Calculated properties

C on Si's site near the interface of nitrided SiO2 on the polar faces of 4H-SiC, 1.1 Å into the 4H-SiC from interface 2, the C face, (000-1), of 4H-SiC against nitrided SiO2, at a site bonded to 2 C + 2 N; HISS (remark: one site in one model; includes a wider rearrangement of the stack; its rebonding leaves an atom further out short of a bond; not converged with the cell's size; the same calculation in HSE06 missed its lab check); position of the +2/+1 charge transition level relative to the valence-band maximum of 4H-SiC: 1.05 eV